Simulation summary

Q: What does PBEsol ΔSCF on r²SCAN+rVV10 geometries give for an I atom (bonded to Hf, and to Ir of the surface; one of 3 alike) of intact adsorbed HfI4 on bare Ir(111) slab (adsorbate coverage of 0.98 per nm²) (remark: not checked against measurements; partly dissociated, with a bond stretched by over 18%; at best metastable, as a reacted form is lower)?
A: The I 3d5/2 CLS vs. Hf-bonded I in gas-phase HfI4 (WF of the adsorbate-free surface added) is -1.07 eV.